r²SCAN+rVV10 gives La$_3$Mg$_3$Ru$_2$ in C2/m a magnetic moment of 0.00 Bohr magnetons per atom.